Computed values

At the r²SCAN+rVV10 level, the etch step *WOF3 + *F → WOF4(g) (the W is an adatom, and takes F from the terrace) on F-covered W(110) (0.9 F atoms per nm² on the terrace) (1.13 nm² cell) shows a q_Bader(F, reacting atom) at the TS of -0.71 e.